Calculated properties

| crystal | space group | system | theory | remark | result |
|---|---|---|---|---|---|
| ZrFe4Au | F-43m | - | r²SCAN | - | total magnetization of the cell 36.84 Bohr magnetons; largest single-site spin moment (m$_{max}$) 2.653 Bohr magnetons |
| Cu$_3$Nb$_2$O$_8$ | P$\bar{1}$ | substitutional Zn impurity at the Nb site, 1 out of 4 | r²SCAN | not the ground state; doubtful: two programs disagree under PBEsol | total magnetization of the cell 2.998 Bohr magnetons |
| NaCl-type magnesium selenide | - | substitutional C impurity at the Se site, 1 out of 27 | r²SCAN | - | total magnetization of the cell 2 Bohr magnetons |
| MgHgZnSe$_3$ | P3m1 | substitutional Tl impurity at the Hg site, 1 out of 4 | PBEsol | doubtful: the moment doesn't fit the electron count, so bands are partly filled on this k-mesh | total magnetization of the cell 0.556 Bohr magnetons; largest single-site spin moment (m$_{max}$) 0.096 Bohr magnetons |
| FeCoPt$_2$ | Cm | neutral Co vacancy, 36-atom host supercell | PBEsol | doubtful | total magnetization of the cell 47.31 Bohr magnetons |
| Pb$_2$FeTaO$_6$ (lead ferrotantalate) | Amm2 | neutral O vacancy (next to 1 Fe and 1 Ta), 30-atom host supercell | r²SCAN | not the ground state; doubtful: the moment doesn't fit the electron count, so bands are partly filled on this k-mesh | total magnetization of the cell 12.85 Bohr magnetons; largest single-site spin moment (m$_{max}$) 3.772 Bohr magnetons |
| WO3 | Pbcn | Ti substituting for W, 1 in 8 | SCAN+rVV10 | doubtful: the k-mesh, or the interpolation on it, may be too coarse | total magnetization of the cell 1.999 Bohr magnetons; largest single-site spin moment (m$_{max}$) 0.320 Bohr magnetons |
| Al4CO4 | Cmc21 | Ni substituting for Al (site 2 of 3), 1 in 24 | r2SCAN+rVV10 | - | total magnetization of the cell 3 Bohr magnetons; largest single-site spin moment (m$_{max}$) 1.844 Bohr magnetons |
| InAl$_3$P$_3$As | R3m | neutral antisite In on the P sublattice (next to 1 Al and 3 In), 32-atom host supercell | PBEsol+D3(BJ) | doubtful | total magnetization of the cell 0.190 Bohr magnetons; largest single-site spin moment (m$_{max}$) 0.018 Bohr magnetons |
| BiSb2GaSe6 | - | neutral Sb vacancy (5-fold site) in a sheet, 20-atom cell | GAM | - | total magnetization of the cell 1 Bohr magnetons; largest single-site spin moment (m$_{max}$) 0.260 Bohr magnetons |
| SrZrGe$_2$O$_7$ | C2 | substitutional Al impurity at the Ge site, 1 out of 6 | r2SCAN+D3(BJ) | - | total magnetization of the cell 1 Bohr magnetons; largest single-site spin moment (m$_{max}$) 0.660 Bohr magnetons |
| Li$_7$TaO$_6$ | R3 | substitutional Re impurity at the Ta site, 1 out of 4 | LDA | - | total magnetization of the cell 2 Bohr magnetons; largest single-site spin moment (m$_{max}$) 1.274 Bohr magnetons |